amorphous In-Ga-Zn-O (In:Ga:Zn = 1:3:6), Zn atom (bonded to 4 O; to 5 O without the defect; 2.31 Å from the defect) at an O vacancy (charge 0; the missing O was bonded to 2 Ga and 1 Zn; nearest metals Ga at 1.3 Å, Ga at 1.7 Å, Zn at 2.3 Å, Ga at 3.1 Å and Zn at 3.1 Å); HSE06 on r2SCAN geometries (remark: such values missed their lab check; a learned potential made the glass); ⁶⁷Zn C_Q: 23.1 MHz
amorphous InGaZnO4 of low density (5.53 g/cm³), Zn atom (bonded to 4 O; to 5 O without the defect; 2.65 Å from the defect) at an O vacancy holding one H (charge +1; as H on metal; the missing O was bonded to 1 Ga and 3 Zn; nearest metals Ga at 1.9 Å, Zn at 2.1 Å, Zn at 2.7 Å, Zn at 3.3 Å and Zn at 3.4 Å); HSE06 on r2SCAN geometries (remark: such values missed their lab check; a learned potential made the glass); ⁶⁷Zn C_Q: 40.0 MHz
amorphous In-Ga-Zn-O (In:Ga:Zn = 4:2:3), Zn atom (bonded to 5 O; 3.08 Å from the defect) at an O vacancy holding one H (charge -1; as H on metal; the missing O was bonded to 2 In and 1 Zn; nearest metals In at 1.7 Å, In at 2.1 Å, Zn at 2.1 Å, In at 3.4 Å and In at 3.5 Å); LAK on r2SCAN geometries (remark: such values missed their lab check; a learned potential made the glass; metals trap two of the electrons, and in HSE06 such forms are almost never as stable as charge +1); ⁶⁷Zn C_Q: -12.6 MHz
amorphous In-Zn-O with In:Zn = 1:3, Zn atom (bonded to 4 O; 3.59 Å from the defect) at interstitial H (charge +1; as a hydroxyl; nearest metals Zn at 2.5 Å, Zn at 2.5 Å, Zn at 2.6 Å, Zn at 2.6 Å and Zn at 2.6 Å); HSE06 on r2SCAN geometries (remark: such values missed their lab check; a learned potential made the glass; includes a lasting rearrangement of the glass); ⁶⁷Zn C_Q: 24.2 MHz
amorphous In-Ga-Zn-O (In:Ga:Zn = 2:1:1), Zn atom (bonded to 4 O at 1.93 to 1.99 Å), no defects, quench #1; HSE06 on r2SCAN geometries (remark: such values missed their lab check; a learned potential made the glass); ⁶⁷Zn C_Q: 16.0 MHz
amorphous In-Zn oxide (In:Zn = 1:1), Zn atom (bonded to 4 O; 3.07 Å from the defect) at interstitial H (charge -1; as H on metal; nearest metals Zn at 1.7 Å, In at 1.8 Å, In at 3.1 Å, Zn at 3.1 Å and In at 3.3 Å); HSE06 on r2SCAN geometries (remark: such values missed their lab check; a learned potential made the glass; usually not the lowest form at this charge; includes a lasting rearrangement of the glass; the sign means little, as η is near 1); ⁶⁷Zn C_Q: -17.9 MHz
amorphous In-Ga-Zn-O (In:Ga:Zn = 2:2:1), Zn atom (bonded to 4 O at 1.91 to 2.02 Å), no defects, quench #3; DFT (r2SCAN) (remark: such values missed their lab check; a learned potential made the glass); ⁶⁷Zn C_Q: 21.8 MHz; asymmetry ηQ of the quadrupole coupling tensor: 0.83
amorphous In-Ga-Zn-O (In:Ga:Zn = 1:1:4), Zn atom (bonded to 4 O; 3.36 Å from the defect) at an O vacancy (charge +2; the missing O was bonded to 1 In, 1 Ga and 1 Zn; nearest metals In at 2.2 Å, Zn at 2.3 Å, Ga at 2.8 Å, Zn at 3.1 Å and Zn at 3.4 Å); LAK on r2SCAN geometries (remark: such values missed their lab check; a learned potential made the glass); ⁶⁷Zn C_Q: -14.3 MHz